We ran DFT (r2SCAN) on Ta3S2 in Aem2 and found that its compression modulus is 129 GPa.